{"compound": "Sn6Se5Te", "space_group": "P-3m1, trigonal", "method": "PET-OMAD-S (machine-learned potential)", "remark": "without LO-TO splitting", "ω_max(Γ) [cm-1]": 145}
{"compound": "Sn2CrTe2F2", "space_group": "P-4m2, tetragonal", "method": "LDA", "remark": "not the ground state", "magnetization M [μB/atom]": 0.00}